Simulation summary

the first transition state of Al-N bond breaking in the aqueous etching of AlN by HF (modeled with the AlF₂(H₂O)-NHAl(OH)₂(H₂O) cluster) (3 further explicit waters, etchant at 1 mol/L, a path on which the metal first binds the new group; at this point: Al-F forms) was studied in B3LYP-D4/C-PCM, where its d(Al–N) for the bond to the leaving group equals 1.885 Å, its imaginary frequency magnitude equals 98 cm⁻¹, its Al···F distance for the bond being formed equals 2.730 Å and its ∠(forming bond, bond to LG) equals 78 degrees.
the first transition state of Al-N bond breaking in the aqueous etching of AlN by HCl (modeled with the AlF₂(H₂O)-NHAl(OH)₂(H₂O) cluster) (3 further explicit waters, etchant at 1 mol/L, its parts already together, a path on which the metal first binds the new group; at this point: Al-Cl forms and H transfer) was studied in B3LYP-D4/C-PCM, where its d(Al–N) for the bond to the leaving group equals 1.928 Å, its imaginary frequency magnitude equals 726 cm⁻¹, its Al···Cl distance for the bond being formed equals 2.545 Å and its ∠(forming bond, bond to LG) equals 84 degrees.